BiRuO4 (space group C2/c, No. 15), for T = 600 K by DFT-r2SCAN -> lattice thermal conductivity 2.7 W m-1 K-1, lattice thermal conductivity κ_pure of isotopically pure material 2.7 W m-1 K-1, phonon thermal conductivity for a grain size of 100 nm 2.3 W m-1 K-1, phononic thermal diffusivity 0.88 mm²/s, CV 3.12 MJ/(m³ K), mode-heat-capacity-weighted average anharmonic linewidth as a percentage of frequency 4.9
SrCaTi2O6 (space group Pmc21, No. 26), electron carriers by r2SCAN + SOC -> peak τ-scaled power factor σS²/τ at 300 K 27 ×10¹⁰ W/(m K² s), peak τ-scaled power factor σS²/τ at 600 K 65 ×10¹⁰ W/(m K² s), peak τ-scaled power factor σS²/τ at 900 K 96 ×10¹⁰ W/(m K² s)
BaLa2O4 (space group Fd-3m) by DFT-r2SCAN -> ω_max 493 1/cm, maximum ωLO(Γ) 492 1/cm, ⟨ωph⟩ 231 1/cm, TD derived from the average phonon frequency 443 K, widest gap in the phonon density of states 75 1/cm, vibrational energy at 0 K 42.9 meV/atom
AgCr(SO4)2 (space group C2/m, No. 12) by r2SCAN+U -> cell volume per atom 12 Å³/atom